First-principles data

Task: estimate the r²SCAN on HSE06 geometries result for H at an interstitial site adjacent to a Sc atom occupying a Mg lattice site (Hᵢ–Sc(Mg)) in MgO in Fm-3m (charge +1, spin 1/2, about C3v symmetry, nucleus: Mg with 6 O at 2.06 to 2.14 Å, 3.62 Å from the atom with the most spin, mean of 6 alike) (remark: this charge is never the stable one; the isotropic part lacks core polarization).
Answer: ²⁵Mg Fermi contact term a_iso -0.81 MHz and ²⁵Mg axial hyperfine parameter b (A∥ = a + 2b) -0.15 MHz

Q: What does DD-PBE0 on HSE06 geometries give for Mg on Si's site next to Ti on Si's site in beta-Si3N4 in P63/m (charge -1, spin 1/2, about C1 symmetry, nucleus: Mg with 4 N at 1.93 to 2.02 Å, part of the defect, 2.02 Å from the atom with the most spin) (remark: the isotropic part lacks core polarization)?
A: The ²⁵Mg Fermi contact term a_iso is 2.74 MHz and the ²⁵Mg axial hyperfine parameter b (A∥ = a + 2b) is -0.17 MHz.